First-principles data

clean NiAl(110) surface, surface Ni atom (bonded to 6 Al and 4 Ni, and to Si of the adsorbate; 0.1 Å below the adsorbate-free surface's top heavy atom) beside reacted SiMe2Cl2 (split into C2H6ClSi (on Al and Ni) and Cl (on Al and Ni)), adsorbate coverage of 1.08 per nm² by r2SCAN+rVV10 (remark: other products may be lower) -> shortest bond length Ni-Al 2.43 Å, longest bond length Ni-Al 2.50 Å, shortest bond length Ni-Ni 2.84 Å, longest bond length Ni-Ni 2.94 Å, bond length Ni-Si (to the adsorbate) 2.24 Å